Calculated properties

Calculations on Mo2Fe3Co2Ni3 (Pm, No. 6) (1 + 1 superlattice) with MACE-MPA-0 (machine-learned potential) yield a formation energy of 0.03 eV/atom.